DFT results

Task: estimate the r²SCAN with spin–orbit coupling result for p-type transport in Cu3NbTe3Se (R3m) (remark: The undoped crystal's own electrons and holes change the coefficient by 10 μV/K or more up to 10¹⁸ per cm³ at 900 K, and the second set's often at heavier doping and lower temperature too. Those values hang on the gap, and on giving electrons and holes the same relaxation time. r2SCAN usually makes a gap too narrow. HSE06 gives these bands a gap of 1.40 eV).
Answer: highest power factor normalised by the relaxation time at 300 K with a Seebeck coefficient of magnitude no less than 100 microvolts per K 2.5 ×10¹⁰ W/(m K² s) and highest power factor normalised by the relaxation time at 600 K with a Seebeck coefficient of magnitude no less than 100 microvolts per K 19 ×10¹⁰ W/(m K² s)

Q: What does r²SCAN give for Na2GeO3 (Cmc21)?
A: The highest polar LO phonon frequency is 868 1/cm.